Simulation summary

Task: estimate the r2SCAN result for a sheet of GeSb2Te4 (remark: doubtful).
Answer: E_vac − E_CBM 4.17 eV

Q: What does r2SCAN give for a sheet of tungsten selenide (WSe2) (remark: doubtful: the k-points may have missed a band edge, or a crossing of bands)?
A: The E_vac − E_CBM is 5.06 eV.